We ran DFT-PBE on Al3PAsSb (#156) and found that its directionally averaged hole effective mass (harmonic mean) is 0.252 m_0. We ran GLLB-SC on a sheet of ZrSnS4 and found that its directionally averaged hole effective mass (harmonic mean) is 0.407 m_0. When ordered In0.5GaAl0.5O3 (#146) is calculated with PBE+D4 (remark: doubtful), the directionally averaged hole effective mass (harmonic mean) is 1.646 m_0. When a free-standing 2D crystal of ordered InSe0.5S0.5 is calculated with PBE+D3(BJ) (remark: doubtful), the directionally averaged hole effective mass (harmonic mean) is 3.524 m_0. We ran rev-vdW-DF2 on ordered Ba0.5Sr0.5HfO3 (#123) (remark: doubtful) and found that its directionally averaged hole effective mass (harmonic mean) is 1.153 m_0. We ran PBEsol+D3(BJ) on Mg3CdZn2O6 (#8) (remark: doubtful) and found that its directionally averaged hole effective mass (harmonic mean) is 0.943 m_0. We ran DFT-PBE on Zn2SnO4 (#55) (remark: doubtful) and found that its directionally averaged hole effective mass (harmonic mean) is 2.579 m_0. When a free-standing 2D crystal of InSe (under an in-plane biaxial strain of +1.5%) is calculated with MS2, the directionally averaged hole effective mass (harmonic mean) is 4.243 m_0. When cubic CsI is calculated with DFT-r2SCAN, the directionally averaged hole effective mass (harmonic mean) is 1.009 m_0, the G_Hill is 7.49 GPa, the Young's modulus (Voigt–Reuss–Hill average) is 18.67 GPa, the second-order elastic constant C11 is 24.27 GPa and the second-order elastic constant C12 is 6.24 GPa. Experimentally, it has a shear modulus of 7.3 GPa (CsCl type), a Young's modulus of 18 GPa (cubic, polycrystal, 293 K), a C11 of 24.62 GPa (CsCl type, single crystal, 286 K) and a C12 of 6.7 GPa (single crystal, 298 K, adiabatic). When PbSiC2 (#156) is calculated with GLLB-SC, the directionally averaged hole effective mass (harmonic mean) is 0.228 m_0. We ran GLLB-SC on ordered In0.5Sc0.5N (#156) (remark: doubtful) and found that its directionally averaged hole effective mass (harmonic mean) is 0.683 m_0. We ran DFT-r2SCAN on ordered Ba0.5Ca0.5TiO3 (#123) (remark: doubtful) and found that its directionally averaged hole effective mass (harmonic mean) is 1.214 m_0.